First-principles data

[r2SCAN with HSE06 band edges] orthorhombic BaO3Si, N-on-O substitution, 4a site, fractional coordinates 0.18, 0.28, 0.54, growth limit where the defect forms most readily: energy of formation for net charge +1 with the electron chemical potential at the VBM = 1.60 eV, energy of formation for net charge 0 with the electron chemical potential at the VBM = 2.37 eV, energy of formation for net charge -1 with the electron chemical potential at the VBM = 4.73 eV
[r2SCAN+rVV10 with HSE06 band edges] trigonal Bi2Mg3, Cu-on-Mg substitution, Wyckoff position 2d (1/3, 2/3, 0.37), most favorable growth conditions for the defect: midgap formation energy = 0.67 eV
[r2SCAN on a learned potential's paths] Zr5Ge3 (P63/mcm), Zr migration by the vacancy mechanism, path: the easiest: migration barrier = 1.69 eV
[r2SCAN+rVV10] Ag2HgS2SnTe2(001) surface (Fmm2), terminated by a half layer of Ag, with 2 Te beneath: work function = 4.15 eV
[HSE06] Ag2MgS4Sn (P-42m), H interstitial (remark: further charges may be stable): E(0/+1) - E_VBM = 1.55 eV, E_CBM - E(0/+1) = 0.04 eV
[HSE06] HfI6Pb (C2/m): calculated monolayer band gap = 2.90 eV
[r2SCAN+rVV10] GeSe1−xTex (x = 0.125) (Pnma), random alloy: E_mix = 7.8 meV/atom, alloy interaction parameter = 0.142 eV per shared site, mass per unit volume = 5.38 g/cm³, volume in excess of the Vegard's law prediction = 1.2 %
[r2SCAN+rVV10 with HSE06 band edges] Cu2GeSTe3Zn (Cm), F-on-Te substitution, 2a site, fractional coordinates 0.61, 0, 0.2, growth limit where the defect forms most readily: midgap formation energy = 1.49 eV